DFT results

Q: What does DFT-r2SCAN give for monoclinic SnCu$_3$Pd$_6$ (P2$_1$/m)?
A: The free-carrier plasma frequency is 4.54 eV, the root-mean-square Fermi velocity is 5.89 ×10⁵ m/s, the resistivity–mean free path product (ρλ) is 14.7 ×10⁻¹⁶ Ω m², the minimum unscreened plasma frequency is 4.19 eV, the Drude plasma energy (maximum over directions) is 4.95 eV and the ρλ product along the best axis is 12.4 ×10⁻¹⁶ Ω m².

Task: estimate the DFT-r2SCAN result for tetragonal Ga$_2$Ni$_2$Sc (I4/mmm).
Answer: free-carrier plasma frequency 4.49 eV, root-mean-square Fermi velocity 4.39 ×10⁵ m/s, resistivity–mean free path product (ρλ) 11.4 ×10⁻¹⁶ Ω m², minimum unscreened plasma frequency 3.56 eV, Drude plasma energy (maximum over directions) 4.88 eV and ρλ product along the best axis 9.49 ×10⁻¹⁶ Ω m²